{"compound": "monoclinic HfSnO4", "space_group": "P21/m, #11", "system": "60% unlike-species pairs, P21/m ordering", "method": "GGA-PBE", "remark": "doubtful: it includes the strain energy of another functional's geometry", "energy per atom referenced to the P21/m-ordered phase with 40% unlike pairs [meV/atom]": 9.188}